{"formula": "Al-doped m-HfO₂ (P21/c), 6.25 cat% Al, with 1.56% compensating O vacancies", "case": "stress-free, one quasi-random Hf30Al2O63 cell", "xc": "LDA", "ε_r^S (static, mean)": 17.2, "minimum principal static dielectric constant (clamped, constant strain)": 14.4, "intermediate principal component of the static permittivity tensor (clamped)": 17.7, "largest principal static dielectric constant at fixed strain": 19.4}
{"formula": "bare amorphous InGaZnO4", "case": "intact adsorbed H2S, coverage 0.86 per nm²", "xc": "r²SCAN on r²SCAN+rVV10 geometries", "remark": "one small patch, and a learned potential made the glass; at best metastable, as a reacted form is lower", "adsorbate-induced VL shift vs. the surface before adsorption [eV]": -0.13}
{"formula": "the gas-phase dissociative electron attachment e⁻ + CH2ClBr → CHClBr + H⁻", "xc": "PBE0-D3(BJ)//ωB97X-D3(BJ)", "remark": "not checked against measurements", "0 K thermochemical limit for the reaction [eV]": 3.33}
{"formula": "Zn at the coincidence-site-lattice (CSL) interface of Cu(111) and trigonal Ta₂N(0001) with Ta termination", "case": "one solute atom per 0.72 nm², matched at 13:9 surface cells, rotated by 13.9°, Ta2N strained by -1.2% and -1.2%", "xc": "r2SCAN", "remark": "not checked against measurements; an idealized interface, with no sites tried inside the Ta2N; the conductor would break within itself first", "fracture-surface segregation energy of a solute from a substitutional site in bulk Cu to the Ta₂N fracture surface, negative if bound [eV]": -0.01}